We ran HSE06 on r2SCAN geometries on interstitial Sn in amorphous HfO₂ (EF − E_VBM = Eg/2) (remark: not checked against measurements; a learned potential made the glass) and found that its minimum-energy charge state q is 2 e.
We ran HSE06 on r2SCAN geometries on an Cr-atom interstitial in amorphous SiCN:H film material with hydrogen concentration of 39 at.% (EF − E_VBM = Eg/2) (remark: not checked against measurements; the glass is a bond-switching model; no lower charge was tried) and found that its minimum-energy charge state q is 0.00 e.
We ran HSE06 on r2SCAN geometries on O interstitial at an a-type TED in GaN in No. 186 (Burgers vector 1/3⟨11-20⟩, line along [0001], glide plane (1-100), core structure: 5/7 ring, one defect per 10.4 Å of line) (remark: not checked against measurements) and found that its most stable charge state at the dislocation core with the Fermi level 51% of the way up the gap is 0.00 e, its ground-state charge of the defect in bulk material away from the dislocation, Fermi level 51% of the gap above the valence band edge is 0.00 e, its Fermi level above the bulk VBM at which the defect at the core changes between charge states 0 and -1 is 2.76 eV, its bulk defect level (+2/0) above Ev is 1.50 eV and its bulk defect level (0/-2) above Ev is 2.81 eV.
When Nb replacing Si at the 90° Lomer dislocation in Si in No. 227 (Burgers vector 1/2⟨110⟩, line along ⟨110⟩, glide plane (001), core structure: 5/7 ring, one defect per 15.4 Å of line) is calculated with HSE06 on r2SCAN geometries (remark: not checked against measurements; the crystal between the cell's cores is strongly sheared), the equilibrium charge state q at the dislocation core for EF = E_VBM + Eg/2 is 0.00 e, the thermodynamically stable defect charge state in bulk, midgap Fermi level is 0.00 e, the Fermi level above the bulk VBM at which the defect at the core changes between charge states +1 and 0 is 0.30 eV, the bulk defect level (+1/0) above Ev is 0.40 eV and the bulk defect level (0/-1) above Ev is 0.66 eV.
When interstitial Ca in amorphous HfO₂ (EF − E_VBM = Eg/2) is calculated with r2SCAN+rVV10 on r2SCAN geometries (remark: not checked against measurements; a learned potential made the glass), the minimum-energy charge state q is 2 e.
We ran PBEsol on r2SCAN geometries on an extra Tl atom in amorphous Al2O3 (Fermi level at mid-gap) (remark: not checked against measurements; a learned potential made the glass) and found that its minimum-energy charge state q is 1 e.
We ran HSE06 on r2SCAN geometries on interstitial B at the C core of the 90° Shockley partial in SiC in F-43m (Burgers vector 1/6⟨112⟩, line along ⟨110⟩, glide plane (111), core structure: glide set, with the double-period reconstruction, one defect per 12.3 Å of line) (remark: not checked against measurements) and found that its equilibrium charge state q at the dislocation core for EF = E_VBM + Eg/2 is 1 e, its thermodynamically stable defect charge state in bulk, midgap Fermi level is 3 e, its Fermi level above the bulk VBM at which the defect at the core changes between charge states +1 and -1 is 1.64 eV, its bulk defect level (+3/+2) above Ev is 1.39 eV and its bulk defect level (+2/+1) above Ev is 1.58 eV.
When interstitial Co in H-free amorphous SiOC at 9% C (EF − E_VBM = Eg/2) is calculated with r2SCAN+rVV10 on r2SCAN geometries (remark: not checked against measurements; the glass is a bond-switching model), the minimum-energy charge state q is 0.00 e.
We ran r2SCAN+rVV10 on r2SCAN geometries on interstitial Co in amorphous MgAl₂O₄ (EF − E_VBM = Eg/2) (remark: not checked against measurements; a learned potential made the glass) and found that its minimum-energy charge state q is 1 e.
When interstitial Co in amorphous ZrO₂ (EF − E_VBM = Eg/2) is calculated with PBEsol on r2SCAN geometries (remark: not checked against measurements; a learned potential made the glass), the minimum-energy charge state q is 2 e.
When interstitial Sn in amorphous Zr₂Al₂O₇ (EF − E_VBM = Eg/2) is calculated with PBEsol on r2SCAN geometries (remark: not checked against measurements; a learned potential made the glass), the minimum-energy charge state q is 2 e.
We ran r2SCAN on interstitial W in amorphous TiO₂ (EF − E_VBM = Eg/2) (remark: not checked against measurements; a learned potential made the glass) and found that its minimum-energy charge state q is 6 e.
We ran HSE06 on r2SCAN geometries on an interstitial Ge atom in Si-rich hydrogenated amorphous silicon nitride (a-SiN:H) containing 13 at.% H (EF − E_VBM = Eg/2) (remark: not checked against measurements; the glass is a bond-switching model; no lower charge was tried) and found that its minimum-energy charge state q is 0.00 e.
We ran HSE06 on r2SCAN geometries on Fe_In at the P core of the 30° Shockley partial dislocation in InP in No. 216 (Burgers vector 1/6⟨112⟩, line along ⟨110⟩, glide plane (111), core structure: glide set, with its core atoms paired along the line, one defect per 16.7 Å of line) (remark: not checked against measurements) and found that its equilibrium charge state q at the dislocation core for EF = E_VBM + Eg/2 is -1 e, its thermodynamically stable defect charge state in bulk, midgap Fermi level is -1 e and its bulk defect level (0/-1) above Ev is 0.62 eV.
We ran PBEsol on r2SCAN geometries on an added cobalt atom in amorphous SiO₂ of normal density made by bond switching (EF − E_VBM = Eg/2) (remark: not checked against measurements; the glass is a bond-switching model) and found that its minimum-energy charge state q is 1 e.
We ran r2SCAN+rVV10 on r2SCAN geometries on an extra Tl atom in porous organosilicate glass (SiCOH) with two methyl groups to three Si (EF − E_VBM = Eg/2) (remark: not checked against measurements; the glass is a bond-switching model) and found that its minimum-energy charge state q is 1 e.